crystal & symmetry & functional & result \\
\hline
triclinic C$_{10}$H$_{14}$N$_3$NaO$_5$S & P-1 & r2SCAN+rVV10 shifted to the HSE06 gap & real part of the refractive index at 589 nm with the electric field 49° off the b axis 1.55; real part of the refractive index at 589 nm with the electric field 41° off the b axis 1.84; index of refraction at 589 nm for light polarized 34° from the c-axis 2.34 \\
monoclinic Ba$_2$ReO$_5$(OH) & Cm & r2SCAN shifted to the HSE06 gap & index of refraction at 589 nm along a principal axis tilted 10° from a 1.98; n (E ∥ b, λ = 589 nm) 2.17; refractive index at 589 nm for light polarized nearly perpendicular to the ab plane 2.18 \\